1. Fe5Al6 in C2/m: DFT (PBEsol) lattice parameter a 7.091 Å, lattice parameter b 11.80 Å, unit-cell parameter c 3.977 Å